{"compound": "near-interfacial (V_O + 2 H) defect in the a-Al₂O₃/bixbyite In₂O₃(001) heterostructure", "system": "at a depth of 0.0 Å from interface 1 in bixbyite In₂O₃", "method": "HISS", "remark": "one site in one model; the passivant doesn't stay bonded at the defect; a nearby site is lower; a lower state of another sort isn't counted; its depth differs with its charge; not checked against measurements", "reaction energy ΔE for passivation with a reservoir of H₂ molecules and the Fermi level in the middle of the bixbyite In₂O₃ band gap (exothermic if ΔE < 0) [eV]": -1.94}
{"compound": "O vacancy with added H near the amorphous Al₂O₃/amorphous InGaZn₄O₇ interface", "system": "distance from interface 2 into the amorphous Al₂O₃: 0.4 Å", "method": "HISS", "remark": "one site in one model; a nearby site is lower; a lower state of another sort isn't counted; includes a wider rearrangement of the stack; an unsure charge correction; a lower structure may be missing; the passivant doesn't stay bonded at the defect; not checked against measurements", "reaction energy for defect passivation using H₂ molecules as source or sink of atoms, Fermi level at the middle of the amorphous InGaZn₄O₇ band gap (exothermic negative) [eV]": -3.10}
{"compound": "W_Ga with added H near the a-Al₂O₃/a-InGa₃Zn₂O₈ interface", "system": "distance from interface 1 into the amorphous InGa₃Zn₂O₈: 6.3 Å", "method": "HISS", "remark": "one site in one model; includes a wider rearrangement of the stack; an unsure charge correction; not checked against measurements", "reaction energy for defect passivation using H₂ molecules as source or sink of atoms, Fermi level at the middle of the amorphous InGa₃Zn₂O₈ band gap (exothermic negative) [eV]": -3.17}
{"compound": "O vacancy with added H near the amorphous HfO₂/amorphous In₃GaZn₂O₈ interface", "system": "distance from interface 1 into the amorphous HfO₂: 0.8 Å", "method": "HISS", "remark": "one site in one model; the defect moves or rebonds away from this site; a lower structure may be missing; the passivant doesn't stay bonded at the defect; not checked against measurements", "reaction energy for defect passivation using H₂ molecules as source or sink of atoms, Fermi level at the middle of the amorphous In₃GaZn₂O₈ band gap (exothermic negative) [eV]": -1.15}